Computed values

- CaNiSn (#109): r²SCAN formation energy per atom -0.41 eV per atom
- PbFe2O4 (#146): r²SCAN+U formation energy per atom -1.51 eV per atom
- Li3Si (#225): GGA-PBE formation energy per atom -0.22 eV per atom
- TiCo3B2 (P6/mmm), no spin: r²SCAN formation energy per atom -0.36 eV per atom
- LaCu4Zn (#65): r²SCAN formation energy per atom -0.19 eV per atom
- LiGa2IBr6 (#5): r²SCAN+rVV10 formation energy per atom -1.02 eV per atom
- U3Pd2Ga9 (#71): r²SCAN formation energy per atom -0.46 eV per atom
- Rb4Co2F11 (#107): r²SCAN+U formation energy per atom -2.55 eV per atom
- Na3CO2I3 (#167): GGA-PBE formation energy per atom -1.26 eV per atom
- Rb2MnVCl6 (Fm-3m): GGA-PBE formation energy per atom -1.50 eV per atom
- Ba3P2 (#71): GGA-PBE formation energy per atom -0.96 eV per atom; vs experiment: Ba3P2 (phase not stated): formation enthalpy = -118 kcal/mol (298 K)
- Zr6Ni7Al16 (Fm-3m): r²SCAN formation energy per atom -0.68 eV per atom
- CaCdS2 (#123): r²SCAN formation energy per atom -1.57 eV per atom
- La2SnTe3 (#115): HSEsol formation energy per atom -1.53 eV per atom
- ZnGa2SiN4 (I-4): HSEsol formation energy per atom -0.79 eV per atom
- HfSnS3 (#62): r²SCAN formation energy per atom -1.29 eV per atom